Calculated properties

Calculations on a surface Ru atom (bonded to 6 Al and 4 Ru, and to F of the adsorbate; 0.1 Å above the adsorbate-free surface's top heavy atom; one of 3 alike) beside reacted WF6 (split into F4W (on Al and Ru) and 2 × F (on Al and Ru)) on clean (110) surface of RuAl (θ = 1.00 nm⁻²) with r2SCAN+rVV10 (remark: other products may be lower) yield a min. Ru-Al bond distance of 2.51 Å, a longest Ru–Al bond of 2.62 Å, a smallest bond length d(Ru–Ru) of 2.97 Å, a d<sub>max</sub>(Ru–Ru) of 3.02 Å and an interatomic distance of the Ru-F bond (substrate to adsorbate) of 2.32 Å.